DFT results

interstitial O in amorphous Ga-Zn oxide (Ga:Zn = 1:2), at a site where it rests at charge 0 as a peroxide ion, with O bonded to Ga at 1.89 Å, Zn at 1.98 Å, and O bonded to Zn at 1.96 Å, Zn at 1.98 Å
functional: HSE06 (relaxed in HSE06)
remark: a learned potential made the glass; not checked against measurements, and a related check on crystals missed; the RPA puts such levels lower in energy; one site in one model; includes a lasting rearrangement of the glass
E_CBM - E(0/-2): 1.52 eV

uncovered (111) face of gold, surface Au atom (bonded to 9 Au, and to N of the adsorbate; 0.2 Å above the adsorbate-free surface's top heavy atom; one of 2 alike) beside the adsorbed product of the step SiMe3(NMe2) → SiMe3* + NMe2*, at a coverage of 0.86/nm²
functional: PBEsol ΔSCF on r2SCAN+rVV10 geometries
remark: its lab check passed, but had no case like this; the real surface's full reconstruction is left out; the product may have lower forms
Au 4f7/2 core-level binding energy relative to E_F (calibrated against one experimental peak): 83.49 eV
XPS chemical shift of Au 4f7/2 from the substrate component: -0.45 eV

4H-SiC (P63mc), O on C's site next to S on C's site, 4H polytype, charge +1, spin 1/2, on the hexagonal site of C and the hexagonal site of C, about C1 symmetry
functional: r2SCAN on HSE06 geometries
remark: probably depends on the cell's size; sensitive to the k-mesh
total spin population on the C atoms: 0.22 electrons
total spin population on the O atoms: 0.03 electrons
total spin population on the S atoms: 0.03 electrons
total spin population on the Si atoms: 0.72 electrons

OH-terminated α-cristobalite SiO₂(101) with 4.9 single Si-OH groups per nm², band of the Si-O stretch of O bonded to La and Si (the higher in wavenumber of 2 such; one mode per cell) at the reacting site after the step La-O-H* + Hf(NMe2)4 → La-O-Hf(NMe2)3* + HNMe2 (earlier: LaCp3 binds at O-H and loses Cp as CpH, then H2O replaces the grafted group's Cp with OH, releasing CpH (twice)), 1.6 nm² per periodic cell
functional: rev-vdW-DF2
remark: other bonds also changed, which the equation doesn't show; the product may have lower forms
mean length of the bonds involved in the stretch: 1.601 Å